Simulation summary

Formula	Case	Theory	Remark	Result
substitutionally Th-doped Σ5 (310)[001] symmetric tilt GB in fcc Ir	1 Th atom per 0.23 nm² of GB, loaded normal to the GB at 0 K, lateral dimensions fixed, 44-site bicrystal, minimum width 3.9 Å, GB spacing 14 Å, strain relative to the clean bicrystal length, tension positive	GGA-PBEsol	-	normal component of stress at 0% extension -12.3 GPa; normal component of stress at 3% extension 4.1 GPa; normal component of stress at 6% extension 16.4 GPa; normal component of stress at 9% extension 24.0 GPa; normal component of stress at 12% extension 25.9 GPa; normal component of stress at 12.75% extension 26.4 GPa
(30-31) symmetric tilt boundary of hcp ruthenium with tilt axis [1-210]	0 K tensile test along the boundary normal without Poisson contraction, 60-site bicrystal, smallest width 2.7 Å, boundary separation 12 Å, cutoff energy 450 eV, strain referenced to the pristine bicrystal length, tensile positive	r²SCAN	a lower structure of the boundary may exist; the cell's two boundaries interact; not fully relaxed	normal component of stress at 15% extension 19.5 GPa
substitutionally Si-doped Σ5 (310)[001] symmetric tilt GB in fcc Cu	1 Si atom per 0.20 nm² of GB, loaded normal to the GB at 0 K, lateral dimensions fixed, 40-site bicrystal, minimum width 3.6 Å, GB spacing 12 Å, strain relative to the clean bicrystal length, tension positive	GGA-PBEsol	-	normal component of stress at 0% extension 0.0 GPa; normal component of stress at 3% extension 5.7 GPa; normal component of stress at 6% extension 10.5 GPa; normal component of stress at 9% extension 14.2 GPa; normal component of stress at 12% extension 16.9 GPa; normal component of stress at 13.5% extension 17.9 GPa
interstitially O-doped Σ3 (111)[1-10] symmetric tilt GB in bcc W	1 O atom per 0.17 nm² of GB, loaded normal to the GB at 0 K, lateral dimensions fixed, 30-site bicrystal, minimum width 4.5 Å, GB spacing 14 Å, strain relative to the clean bicrystal length, tension positive	r²SCAN	not fully relaxed	normal component of stress at 12% extension 12.3 GPa